Simulation summary

| Compound | Case | Method | Remark | d_min(Al–Al) [Å] | d_max(Al–Al) [Å] | d(Al–C_ads) [Å] |
|---|---|---|---|---|---|---|
| bare Al(111) | surface Al atom (bonded to 8 Al, and to C of the adsorbate; 0.3 Å above the adsorbate-free surface's top heavy atom) beside intact adsorbed hexafluorobutadiene, coverage 0.91 per nm² | r2SCAN+rVV10 | at best metastable, as a reacted form is lower | 2.83 | 3.01 | 2.10 |